Calculated properties

C10H8CoN2S2 (C2/c, No. 15) | r2SCAN+rVV10 | electrons per atom (filled shells, C 2p) 2.7 | band centre from the valence band top (filled shells, C 2p) -5.68 eV | electrons per atom (filled shells, S 3p) 4.4 | band centre from the valence band top (filled shells, S 3p) -2.52 eV
RbMnOsO6 (P312, No. 149) | r2SCAN | electrons per atom (filled shells, Rb 4p) 6.0 | band centre from the valence band top (filled shells, Rb 4p) -9.28 eV | electrons per atom (filled shells, Mn 3d) 4.8 | band centre from the valence band top (filled shells, Mn 3d) -3.88 eV | electrons per atom (filled shells, Os 5d) 4.8 | band centre from the valence band top (filled shells, Os 5d) -5.98 eV
CuCrTaS4 (Imma, No. 74) | r2SCAN | electrons per atom (filled shells, Cu 3d) 9.7 | band centre from the Fermi level (filled shells, Cu 3d) -2.83 eV | electrons per atom (filled shells, Cr 3d) 4.7 | band centre from the Fermi level (filled shells, Cr 3d) -3.19 eV | electrons per atom (filled shells, Ta 5d) 3.7 | electrons per atom (filled shells, S 3p) 4.7
La5ZnTe4 (I4/m, No. 87) | r2SCAN+rVV10 | electrons per atom (filled shells, La 5d) 2.3 | band centre from the Fermi level (filled shells, La 5d) -2.37 eV | electrons per atom (filled shells, La 4f) 0.2 | band centre from the Fermi level (filled shells, La 4f) -2.10 eV | electrons per atom (filled shells, Zn 3d) 9.9 | band centre from the Fermi level (filled shells, Zn 3d) -6.92 eV